DFT results

intermetallic CaLaPt2 (Fm-3m) | r²SCAN | plasma frequency: 5.44 eV | Fermi velocity v_F (rms): 7.47 ×10⁵ m/s | ρ_0λ product: 12.7 ×10⁻¹⁶ Ω m²
CsCuPaTe4 (P21/m) | r2SCAN+rVV10 | formation energy from the elements: -0.87 eV/atom
YInSnCl6 (P312) | r2SCAN+rVV10 | ⟨q_Bader⟩(Y): 2.17 e | ⟨q_Bader⟩(In): 0.85 e | ⟨q_Bader⟩(Sn): 1.36 e | ⟨q_Bader⟩(Cl): -0.73 e
Ba2RhPd3As4 (P-4m2) | r²SCAN | ⟨q_Bader⟩(Ba): 1.30 e | ⟨q_Bader⟩(Rh): -0.29 e | ⟨q_Bader⟩(Pd): -0.34 e | ⟨q_Bader⟩(As): -0.32 e